Simulation summary

With HSE06@PBE, we obtain for InAl<sub>2</sub>GaP<sub>4</sub> (Cm) a calculated bandgap energy of 1.99 eV. Calculations on Sc3GaBAl3N8 (Pm) with hybrid DFT (HSE06) yield a calculated bandgap energy of 3.38 eV.